First-principles data

formula	symmetry	system	functional	remark	result
monoclinic (P21/c) ZrO2 with Mg on 6.25% of the cation sites and compensating vacancies on 3.12% of the O sites	-	stress-free, one quasi-random Zr30Mg2O62 cell	LDA	not checked against measurements	smallest of the three pseudocubic lattice parameters 5.097 Å; intermediate pseudocubic lattice parameter 5.141 Å; longest pseudocubic lattice parameter 5.253 Å
HfO2	Pca21	vacancy of Hf next to a vacancy of O, charge -1, spin 1/2, on the O site with 3 Hf at a mean 2.10 Å, about C1 symmetry, nucleus: Hf with 7 O at 2.08 to 2.23 Å, 2.08 Å from the atom with the most spin	DD-PBE0 on HSE06 geometries	this charge is never the stable one; the electron may be partly the host's own; the isotropic part lacks core polarization	Hf-177 isotropic HFCC -16.5 MHz; ¹⁷⁷Hf anisotropic hyperfine parameter b (A∥ = a + 2b) -0.84 MHz
wurtzite-structure Al0.75Sc0.25N containing 2.08 at.% calcium and 2.08 at.% zirconium relative to total cations	-	cell and ions relaxed to zero stress, single Al34Sc12ZrCaN48 SQS cell	HSE06 on r2SCAN+rVV10 geometries	this method missed its lab check	calculated band-gap energy (counting any defect levels) 4.67 eV
dissociation of adsorbed CCOH into adsorbed CCO and H on Ru(10-15)	-	-	harmonic transition-state theory on RPBE//rev-vdW-DF2	-	log10 of the forward rate constant in s⁻¹ at 200 °C 1.3; log10 of the forward rate constant in s⁻¹ at 300 °C 3.3; log10 of the forward rate constant in s⁻¹ at 400 °C 4.7; log₁₀(k_−1/s⁻¹), reverse step, per site with θ = 1 for each reacting adsorbate, T = 300 °C -0.1
dimerized Si(100)-(2×1) surface saturated with one H atom per dimer atom	-	reaction Si-H* + EtOH → Si-OEt* + H2 (EtOH = ethanol), A = 1.18 nm² per cell	rev-vdW-DF2//r2SCAN+rVV10	r2SCAN+rVV10 missed its lab check on barriers	transition-state energy relative to the adsorbed state 1.35 eV; transition-state energy relative to the separated reactants 1.05 eV
low quartz (SiO2)	-	complex formed by a Sn-on-Si substitution and an O vacancy, charge +2, atom: O with 3 Si at 1.77 to 1.84 Å, 1.8 Å from the defect	r2SCAN ΔSCF	such values missed their lab check	ΔE_B(O 1s) due to final-state effects (vs. the pristine host) -0.43 eV
underdense amorphous InGaZnO4 of density 5.24 g/cm³	-	Zn atom (bonded to 4 O; 2.43 Å from the defect) at interstitial H (charge +1; as a hydroxyl; nearest metals Zn at 2.4 Å, In at 2.6 Å, In at 2.9 Å, In at 3.1 Å and Ga at 3.2 Å)	r²SCAN	not checked against measurements; a learned potential made the glass; without the cell's charged background, about 0.2 eV higher per unit of positive charge; with the core hole its sign may differ	initial-state Zn 1s core-level binding energy shift relative to the Zn average in the defect-free film 0.55 eV; initial-state contribution to the Zn 1s binding energy shift, referenced to the same atom with no defect present 0.44 eV
amorphous SiC:H with a hydrogen content of 42 at.% (simulation cell Si40C44H60)	-	reaction Si-C + NH3 → Si-NH2 + H-C of one molecule with one Si-C bond, at one 1.92 Å bond picked for a low transition state, with the attacked Si bonded to 1 H and 3 C, and the leaving C to 4 Si at angles of 82°, 110° and 130° to the bond, in the product	r2SCAN+rVV10	the glass is a bond-switching model; the molecule falls apart with no barrier	Bader charge on the attacked Si atom 2.84 e; Bader charge on the leaving C atom -2.15 e; Bader charge of the molecule-derived N -1.59 e; AIM charge on the hydrogen atom being transferred 0.14 e
gaseous GeH2(SMe2)⁻	-	doublet, in loosely held pieces, anion of: (dimethyl sulfide)dihydridogermanium	ωB97X-D3(BJ)	-	shortest Ge–H distance 1.616 Å; Ge–S distance 5.061 Å
gaseous BHF2	-	-	PBE0-D3(BJ)	-	B-F bond length 1.31 Å; B-H bond length 1.19 Å
the aqueous cleavage of the Si-N bond of Si(NH2)2(OH)-NHSiH3 (a cluster model of silicon nitride) by OH⁻	-	3 further explicit waters, etchant at 1 mol/L, associative path	DLPNO-CCSD(T)/CBS//B3LYP-D4 plus ωB97M-V/SMD solvation	this method missed its lab check; ωB97M-V's Si-N barriers are far below those from measured etch rates	maximum Gibbs energy rise from the reactants or any minimum to a later transition state at 25 °C 64.0 kJ mol⁻¹; base-10 logarithm of the per-bond Eyring rate in s⁻¹ at 25 °C and an etchant concentration of 1 mol L⁻¹ 1.6
Nb	Im-3m	free-standing 1.17 nm thick (110) film, 5 atomic layers	PBEsol on rescaled r2SCAN geometries	-	g(E_F), electronic density of states per atom at the Fermi level 1.31 states/(eV atom)
an O vacancy near the interface of amorphous HfO2 on amorphous InGa3Zn2O8	-	3.0 Å into the amorphous HfO2 from interface 2, at a site bonded to 3 Hf	HSE	one site in one model; shallow levels aren't counted; a lower structure may be missing	lowest-formation-energy charge state across the whole amorphous InGa3Zn2O8 band gap 2 e
interstitial H near the a-Al2O3/a-InGaZnO4 interface	-	z = 0.4 Å into a-InGaZnO4 (z = 0 at interface 2), nearest bonded atoms 1 O at q = +1 and 1 In at q = -1	HSE	one site in one model; its depth differs with its charge	M_tot (spin) for charge state -1 0.00 μB; shortest interatomic distance from the H atom to a bonded neighbour, In, charge state -1 1.786 Å; IAO charge on the hydrogen atom (q = -1) -0.22 e
the aqueous cleavage of the Si-C bond of SiF3-CH3 (a cluster model of a low-k organosilicate) by NH2O⁻	-	3 further explicit waters, etchant at 1 mol/L, associative path	ωB97M-V/SMD//B3LYP-D4	this method missed its lab check	product complex (PC) electronic energy relative to infinitely separated reactants -205.2 kJ mol⁻¹
the gas-phase dissociation InH(NMe2)⁺ → In(NMe2) + H⁺	-	-	ωB97M-V//ωB97X-D3(BJ)	not checked against measurements	fragmentation energy at 0 K 8.10 eV
gas-phase ion-pair formation e⁻ + GeMeCl → GeMe⁺ + Cl⁻ + e⁻	-	-	PBE0-D3(BJ)//ωB97X-D3(BJ)	not checked against measurements	thermodynamic threshold energy at 0 K 7.65 eV
bare anatase TiO2(101)	-	reaction SiMe3(NMe2) → SiMe3* + NMe2* (dissociative adsorption), 1.16 nm² cell	rev-vdW-DF2//r2SCAN+rVV10	not checked against measurements	energy of adsorption before reaction, with negative values for bound states -1.02 eV; energy of reaction, from isolated reactants to product -1.03 eV
gas-phase reaction HfBr(NMe2)3 → HfBr(NMe2)2 + NMe2	-	-	r2SCAN-D4//PBE0-D3(BJ)	not checked against measurements	BDE at 298 K 378.7 kJ mol⁻¹
amorphous Al2O3 with 7.2 OH per nm²	-	reaction [C6H6N]* + WCl5 → Cl* + [C6H6N]WCl4 at a full inhibitor layer of aniline (bound by aniline + OH* → C6H6N* + H2O; 4.5 per nm²), less one molecule per cell,, 1.11 nm² cell	HSE06-D3(BJ)//r2SCAN+rVV10	not checked against measurements; its electronic state is in doubt; one patch of a glass that a learned potential made; the slab has a lower form	transition-state energy relative to the separated reactants -0.17 eV; transition-state energy relative to the adsorbed state 0.63 eV
otherwise H-terminated Ge(110)	-	reaction Si2H6(g) → Si2H5* + H* (dissociative adsorption) at two bonded surface atoms (bare Ge and bare Ge), A = 1.36 nm² per surface cell	transition-state theory on RPBE//r2SCAN+rVV10	r2SCAN+rVV10 missed its lab check on barriers	log₁₀ of the rate of crossing the barrier from the gas, per free site, in s⁻¹, at p = 1 Torr and T = 300 °C -7.7; log₁₀ of the rate of crossing the barrier from the gas, per free site, in s⁻¹, at p = 1 Torr and T = 400 °C -6.3; log₁₀ of the rate of crossing the barrier from the gas, per free site, in s⁻¹, at p = 1 Torr and T = 500 °C -5.2
pristine (010) facet of Pnma NiSi (smallest lattice constant b)	-	F atom (bonded to Si of the surface) of reacted CF3 (split into CF2 (on Si) and F (on Si)), adsorbate coverage of 0.89 per nm²	r2SCAN ΔSCF on r2SCAN+rVV10 geometries	its lab check passed, but had no case like this; the thin slab distorts; the surface is metastable, as it has a lower form; other products may be lower	binding energy E_b of the fluorine 1s level with respect to the Fermi energy after calibration to one experimental line 684.91 eV
reaction HCl* → Cl* + H* on hexagonal MoSi2(10-11)	-	-	non-spin-polarized r2SCAN+rVV10//rev-vdW-DF2	the same calculation in rev-vdW-DF2 missed its lab check; these minima needn't be the lowest	forward reaction barrier relative to the local minimum directly before the TS 0.203 eV; E_TS − E(local minimum just after the TS) 1.573 eV
GaP	-	Ga self-interstitial, charge 0, spin 1/2, about Cs symmetry, nucleus: Ga with 4 P at 2.33 to 2.38 Å, 2.93 Å from the atom with the most spin	DD-PBE0 on HSE06 geometries	this charge is never the stable one; the state is in doubt	N↑ − N↓ in the atom's Voronoi cell 0.021 electrons